Calculated properties

At the RPA@r2SCAN level, Nb<sub>2</sub>V in Cmmm, no. 65 shows an energy of formation of 0.05 eV/atom.
According to EAM (force field), NiAg3 in P4/mmm has a shear modulus (Hill average) of 36.08 GPa, a Young's modulus (Hill average) of 97.64 GPa, an elastic constant C11 of 174.3 GPa, an elastic constant C12 of 65.05 GPa, an elastic constant C13 of 97.55 GPa and an elastic constant C33 of 130.0 GPa.
According to MACE-MPA-0 (machine-learned potential), SnPbIn<sub>2</sub>Rb<sub>2</sub> in P4mm, no. 99 (shear strain of +3.6% between the [001] and [110] directions) has an energy relative to the unstrained cell of 0.923 meV/atom and a shear stress of 0.219 GPa.
At the HSE06 hybrid DFT level, Ga<sub>7</sub>P<sub>3</sub>As<sub>2</sub>Sb<sub>2</sub> in R3m, no. 160 (shear strain of +2.4% between the [11-20] and [0001] directions) shows a theoretical band gap of 0.31 eV.
According to PET-OMat-S (machine-learned potential), NaSr2AcTe2Se2 in P2/m (+2% uniaxial strain along [010]) has a volume of 34.5 Å³/atom.
Experiment gives unstrained MgSiO3 (enstatite, Pbca) a band gap of 8.8 eV (300 K, normal-incidence specular reflectance). According to GGA-PBEsol, high-pressure clinoenstatite (MgSiO<sub>3</sub>) in C2/c, no. 15 (-1.5% biaxial strain parallel to (001)) has a theoretical smallest direct gap of 4.761 eV.
At the HSE06 hybrid DFT level, CdSnGeO2Br2 in Cm shows a theoretical band gap of 2.97 eV.
At the PET-MAD-S 1.6 (machine-learned potential) level, Sr2Mg2Zn2Si3Ge in C2 shows a shear modulus (Hill average) of 41.06 GPa, a Young's modulus (Hill average) of 99.48 GPa, a Poisson's ratio (Hill average) of 0.211, a longitudinal speed of sound in a polycrystal of 5.249 km/s, a transverse speed of sound in a polycrystal of 3.176 km/s and an elastic Debye temperature of 379.6 K.